First-principles data

Formula  Space group  System  Method  Remark  Result
Sn2SeS3  -  neutral missing selenium atom in a sheet, 36 atoms per supercell  DFT-PBEsol  doubtful: the cell's symmetry or starting geometry may have kept it from a lower structure  workfunction 4.98 eV
CrGe2S3  Immm, orthorhombic  -  DFT (LDA)  -  ΔE_f -0.36 eV/atom
Ba3SrF8  Pm-3m, cubic  -  DFT (LDA)  -  effective mass of electrons 0.60 m₀
Al3BP4  -  nanosheet  DFT-r2SCAN  doubtful: it includes the strain energy of another functional's geometry  E_mix (reference: BP and AlP sheets of the same type) 144.9 meV/atom
Hf2ZrS3Se3  -  neutral zirconium antisite on the hafnium site (next to 5 S and 1 Se) in a sheet, 27 atoms per supercell  DFT-HSE06  -  calculated largest energy gap near the Fermi level 1.381 eV; calculated E_LUMO − E_HOMO 1.381 eV
cupric telluride (CuTe)  Fm-3m, cubic  (110)-oriented surface, 3.8 Å thick film  DFT-PBE  doubtful: it includes the strain energy of another functional's geometry  E_surf 0.42 J/m²
In2Al3AsSb4  Cm, monoclinic  neutral missing antimony atom (site 2 of 4), pure-element reservoirs, 30-atom supercell  PBE+D3(BJ)  doubtful: it includes the strain energy of another functional's geometry  defect formation enthalpy ΔH_f 3.14 eV
ZrTiN2  P4/mmm, tetragonal  neutral missing titanium atom, 32 atoms per supercell  DFT-PBEsol  -  DOS near E_F (about ±0.4 eV) 0.396 states/eV per atom